[r²SCAN+SOC] IrS2 (Pnma), holes (remark: The undoped crystal's own electrons and holes change the coefficient by 10 μV/K or more up to 10¹⁸ per cm³ at 600 K and up to 10²⁰ at 900 K, and the second set's often at heavier doping and lower temperature too. Those values hang on the gap, and on giving electrons and holes the same relaxation time. r2SCAN usually makes a gap too narrow. HSE06 gives these bands a gap of 1.11 eV): thermoelectric power at 900 K and a carrier density of 1e+18 cm⁻³ = 117 μV/K, thermoelectric power at 900 K and a carrier density of 1e+19 cm⁻³ = 232 μV/K, thermoelectric power at 900 K and a carrier density of 1e+20 cm⁻³ = 338 μV/K, thermoelectric power at 900 K and a carrier density of 1e+21 cm⁻³ = 158 μV/K
[HSE06+SOC] ZnSO₄·H₂O (C2/c, no. 15), free holes: thermoelectric power at 900 K and a carrier density of 1e+18 cm⁻³ = 812 μV/K, thermoelectric power at 900 K and a carrier density of 1e+19 cm⁻³ = 614 μV/K, thermoelectric power at 900 K and a carrier density of 1e+20 cm⁻³ = 416 μV/K, thermoelectric power at 900 K and a carrier density of 1e+21 cm⁻³ = 226 μV/K